At the r2SCAN+rVV10 level, Cs2PbBrCl2I (space group Imm2) (remark: doubtful: it includes the strain energy of another functional's geometry) shows a mixing energy relative to Cs2PbBr3I and Cs2PbCl3I in the I4mm structure of 10.95 meV per atom.